Simulation summary

compound	case	functional	remark	result
amorphous ZrO2 on amorphous Al2O3	Zr atom (bonded to 6 O at 2.03 to 2.31 Å; 2.5 Å from the defect's centre; 4.1 Å into the amorphous ZrO2 from the interface) at an O vacancy (charge +1; spin moment 1 μB; 5.6 Å into the amorphous ZrO2 from the interface) in a stack	r2SCAN ΔSCF on HSE06 geometries	atoms' shifts narrowly missed their lab check; one small model of the interface; the mean of any spin-split line; includes a wider rearrangement of the stack	Zr 3d core-electron binding energy shift (ΔCEBE), zeroed at the interior average of the amorphous ZrO<sub>2</sub> film without the defect -0.82 eV
non-crystalline In–Ga–Zn oxide with [In]:[Ga]:[Zn] = 1:3:2	In atom (bonded to 5 O; 3.98 Å from the defect) at an O vacancy (charge +2; the missing O was bonded to 2 In and 1 Ga; nearest metals In at 2.2 Å, Ga at 2.8 Å, In at 3.0 Å, Zn at 3.2 Å and Ga at 3.3 Å)	r²SCAN	not checked against measurements; a learned potential made the glass; without the cell's charged background, about 0.2 eV higher per unit of positive charge; with the core hole its sign may differ	initial-state In 1s core-level shift (CLS) from the mean In binding energy in the defect-free film -0.30 eV; initial-state In 1s core-level shift (CLS) from the same atom's binding energy in the pristine structure 0.15 eV